an independent-particle absorption spectrum (r2SCAN+rVV10, shifted to HSE06's gap) predicts that CuGeAsS in Pca21 has a theoretical offset of the absorption edge above E_g of 0.31 eV, a double refraction for 589 nm light of 0.552 and an index of refraction n for 589 nm light of 4.38.

DFT-r2SCAN predicts that Zn3TeSe2 in Cc (gap: own, wavelength: 589, thickness: 500) has a theoretical offset of the absorption edge above E_g of 0.07 eV, a theoretical E_P at the smallest direct gap of 4.15 eV, an index of refraction n for 589 nm light of 2.76 and a double refraction for 589 nm light of 0.011.

an independent-particle absorption spectrum (r2SCAN+U+rVV10, shifted to HSE06's gap) gives Mn2PbCl6 in P-31m (gap: HSE06, wavelength: 589, thickness: 500) a theoretical offset of the absorption edge above E_g of 0.00 eV, an index of refraction n for 589 nm light of 1.98 and a double refraction for 589 nm light of 0.000.

an independent-particle absorption spectrum (r2SCAN, shifted to HSE06's gap) gives orthorhombic Ti2La2O7 in Cmc2_1 a theoretical offset of the absorption edge above E_g of 0.19 eV, a double refraction for 589 nm light of 0.031 and an index of refraction n for 589 nm light of 2.22.